When NaV₂F₅ (Imm2, No. 44) is calculated with a test of r²SCAN+U's magnetic order (no splitting calculated), the mean altermagnetic splitting in HSE06 is 0.000 eV.

We ran a study of an altermagnet's splitting in HSE06 (with r²SCAN+U's k-mesh correction) on iron oxyhydroxide (I4₁md, No. 109) and found that its mean altermagnetic splitting in HSE06 is 0.077 eV.

When CoBrCl (I212121) is calculated with a study of an altermagnet's splitting in HSE06 (with r²SCAN+U+rVV10's k-mesh correction) (remark: from a coarse k-mesh), the mean altermagnetic splitting in HSE06 is 0.071 eV.

We ran a study of an altermagnet's splitting in HSE06 (with r²SCAN+rVV10's k-mesh correction) on TaBr2F2 (Cmce) and found that its mean altermagnetic splitting in HSE06 is 0.008 eV.

We ran a study of an altermagnet's splitting in HSE06 (with r²SCAN's k-mesh correction) on silver(II) fluoride (P4₁2₁2, No. 92) and found that its mean altermagnetic splitting in HSE06 is 0.081 eV.

We ran a test of r²SCAN's magnetic order (no splitting calculated) on LaCrN2 (Fdd2) and found that its mean altermagnetic splitting in HSE06 is 0.000 eV.